| crystal | symmetry | method | result | experiment |
|---|---|---|---|---|
| L10 NiFe | P4/mmm | r²SCAN | crystal density 8.526 g/cm^3; mean nearest-neighbour distance 2.506 Å; length of lattice vector a 2.511 Å; lattice parameter c 3.537 Å; shortest interatomic distance involving Ni 2.506 Å | a = 2.533, c = 3.582 Å (tetrataenite, tetraauricupride type, primitive tetragonal cell, Z=1); NiFe (tetrataenite, P4/mmm): density = 8.28 g/cm³ |
| Co7 Fe1 | Imm2 | GGA-PBEsol | crystal density 9.284 g/cm^3; mean nearest-neighbour distance 2.438 Å; length of lattice vector a 2.462 Å; length of lattice vector b 16.01 Å; lattice parameter c 4.250 Å; ⟨dNN⟩ (Fe site, 12-fold coordination) 2.466 Å | - |